First-principles data

| Crystal | Case | Theory | Remark | Result |
|---|---|---|---|---|
| melt-quenched amorphous Hf–Mg–O–N (32.5 at.% Hf, 3.6 at.% Mg, 54.3 at.% O and 9.6 at.% N) | - | r2SCAN with HSE06's shift | a learned potential made the glass | calculated Tauc optical gap 4.172 eV; n(633 nm) 2.174 |
| melt-quenched amorphous Hf–Al–O–N (28.5 at.% Hf, 10 at.% Al, 40.6 at.% O and 20.9 at.% N) | - | r2SCAN+rVV10 | a learned potential made the glass | gravimetric density 8.598 g/cm^3; Young's modulus E 163.035 GPa; avg. CN of cations 5.608; average bond length 2.071 Å; energy of formation -2.886 eV atom⁻¹ |
| melt-quenched amorphous Sn–In–W–Zn–O (23.2 at.% Sn, 6.1 at.% In, 2.7 at.% W, 2 at.% Zn and 65.9 at.% O) | - | r2SCAN+rVV10 | a learned potential made the glass; this method failed its lab check; its conductivities tend to be low | thermal conductivity at 100 K from Allen-Feldman theory 0.424 W/mK; thermal conductivity at 150 K from Allen-Feldman theory 0.561 W/mK; thermal conductivity at 200 K from Allen-Feldman theory 0.657 W/mK; thermal conductivity at 250 K from Allen-Feldman theory 0.723 W/mK; thermal conductivity at 400 K from Allen-Feldman theory 0.827 W/mK; thermal conductivity at 500 K from Allen-Feldman theory 0.859 W/mK |
| melt-quenched amorphous Y2O3 | S on the O site (SO) | HSE | this method missed its lab check; a learned potential made the glass | standard deviation of the vertical +2 → +1 trap level above the valence band edge, taken over sites 0.29 eV; standard deviation of the vertical +1 → 0 trap level above the valence band edge, taken over sites 0.59 eV; standard deviation of the vertical 0 → +1 trap level above the valence band edge, taken over sites 0.17 eV |
| melt-quenched amorphous Si–Al–Y–O–N (21.2 at.% Si, 8.8 at.% Al, 6.6 at.% Y, 59.7 at.% O and 3.8 at.% N) | - | a learned potential | - | specific mass 2.972 g/cm^3; atomic number density 73.859 atoms/nm³; cation coordination number (average) 4.488 |
| melt-quenched amorphous Si–La–Zr–O (24.3 at.% Si, 8.7 at.% La, 1.7 at.% Zr and 65.2 at.% O) | - | r2SCAN+rVV10 | a learned potential made the glass | specific mass 3.62 g/cm^3 |
| amorphous Ti61Al39 oxide | - | r2SCAN+rVV10 | a learned potential made the glass; this method failed its lab check; its conductivities tend to be low | thermal conductivity at 600 K from Allen-Feldman theory 1.65 W/mK |
| melt-quenched amorphous SbSeS (atomic ratio Sb:Se:S = 31:56:13) | - | r2SCAN+rVV10 | a learned potential made the glass; this method failed its lab check; its conductivities tend to be low | thermal conductivity at 600 K from Allen-Feldman theory 0.172 W/mK |
| melt-quenched amorphous InSbSe (atomic ratio In:Sb:Se = 17:35:48) | - | r2SCAN with HSE06's shift | a learned potential made the glass; this method failed a lab check: Tauc gap, between like materials | calculated Tauc optical gap 0.733 eV |
| amorphous Fe56Co24B20 | - | r²SCAN | a learned potential made the glass | c_v (harmonic, 500 K) 0.495 J g⁻¹ K⁻¹; c_v (harmonic, 600 K) 0.503 J g⁻¹ K⁻¹ |
| melt-quenched amorphous Si–P–Al–O (19.4 at.% Si, 8.2 at.% P, 5.3 at.% Al and 67.2 at.% O) | - | r²SCAN | a learned potential made the glass | static k value 3.987 |
| melt-quenched amorphous TiO2 | S on the Ti site (STi) | HSE | this method failed its lab check; a learned potential made the glass | site-to-site spread (1σ) of the (+2/0) transition level above the valence band maximum 0.13 eV |